| crystal | symmetry | theory | remark | ΔE_f [eV atom⁻¹] |
|---|---|---|---|---|
| In3Sb2 | P-3m1 | PBEsol | - | 0.01 |
| Sn2Bi2STe4 | R3m | r2SCAN | doubtful: it includes the strain energy of another functional's geometry | -0.26 |
| LiLaS₂ | R3m, rhombohedral | rSCAN | - | -2.01 |
| ScB₃N₄ | Pm, monoclinic | HSE06 | - | -1.00 |
| ReGa | P213 | r2SCAN+SOC | - | 0.16 |
| BaGa3Si | I4mm | r2SCAN | - | -0.42 |
| Zr₃Pd₄As₄ | I4̄2m, tetragonal | LDA | - | -0.73 |
| AgBiF₄ | I4₁/amd, tetragonal | PET-MAD-S 1.6 (machine-learned potential) | - | -2.15 |
| CaSnS₃ | R3̄c, rhombohedral | HSE06 | - | -0.99 |
| Li₂SrBr₄ | C2/m, monoclinic | r2SCAN+D3(BJ)-ATM | - | -2.16 |
| CsSrSb₂As₂ | Pm, monoclinic | MACE-MPA-0 (machine-learned potential) | - | -0.53 |
| Cs₂ScBiTe₄ | P2/m, monoclinic | HSE06 | - | -1.06 |
| ordered Mg₀.₂Zn₀.₈Se₀.₈Te₀.₂ | Imm2, orthorhombic | PET-MAD-S 1.6 (machine-learned potential) | - | -0.92 |
| Cs2K2CdP2 | R-3m | SCAN+rVV10 | - | -0.45 |
| Ta₃Pt₄ | I4/mmm, tetragonal | MACE-MPA-0 (machine-learned potential) | - | -0.67 |
| HfAsN | P4/nmm, tetragonal | HSE06 | - | -1.16 |